1. In2Se (P-3m1), -0.5% biaxial strain in the (11-20) plane: MACE-MPA-0 (machine-learned potential) lowest optical phonon at the zone centre (negative if imaginary) 63.19 cm⁻¹
2. InNi₂Pd (P4/mmm, no. 123): DFT (PBEsol) lowest optical phonon at the zone centre (negative if imaginary) 119.6 cm⁻¹